{"compound": "Sr₂Pb", "space_group": "Pnma, #62", "method": "HSE", "computed electronic band gap [eV]": 0.26}
{"compound": "NbMn₂As", "space_group": "Fm3̄m, #225", "method": "GGA-PBE", "computed electronic band gap [eV]": 0.00}